Computed values

DFT-PBEsol predicts that Zn5CdMgO7 [R3m] (at 2.5 gigapascals) has a volume of 12.2 Å³/atom.
DFT (r2SCAN) predicts that MoCo7 [P-6m2] (remark: doubtful) has a transverse speed of sound in a polycrystal of 2.976 km/s and an elastic Debye temperature of 444.4 K.